r²SCAN gives Al₃In₃P₂N₃Sb (No. 25) a volume per atom of 18.3 Å^3/atom. SevenNet-0 (machine-learned potential) predicts that beta-Al2TiO5 (Cmcm) (-1.2% biaxial strain in the (001) plane) has a volume per atom of 10.3 Å^3/atom. HSE06 gives La2Ag2Cu (C2/m) a volume per atom of 25.5 Å^3/atom. PBEsol gives Ba₃As₂Sb (No. 189) a volume per atom of 37.4 Å^3/atom. HSE06 gives CuAgPO₃ (No. 7) a volume per atom of 16.3 Å^3/atom. rVV10 predicts that C14N2H6SeS (P1) (at 6 GPa) (remark: doubtful: the cell isn't fully relaxed) has a volume per atom of 9.2 Å^3/atom. PBEsol predicts that Sc₂InS (No. 166) has a volume per atom of 20.2 Å^3/atom. PBEsol predicts that Fe₅Co₂Ni₅ (No. 12) has a volume per atom of 10.8 Å^3/atom. r²SCAN gives Mg₃Y₄Ag (No. 123) (-1.5% equibiaxial strain in (110)) a volume per atom of 26.0 Å^3/atom. rev-vdW-DF2 gives ordered W₀.₇₅Mo₀.₂₅SeTe (No. 6) (+3% equibiaxial strain in (001)) a volume per atom of 24.5 Å^3/atom. r²SCAN predicts that CrFe₅Ni (No. 160) (remark: doubtful) has a volume per atom of 11.9 Å^3/atom. r²SCAN predicts that Cd₇STe₆ (No. 160) (+0.5% equibiaxial strain in (0001)) has a volume per atom of 34.0 Å^3/atom.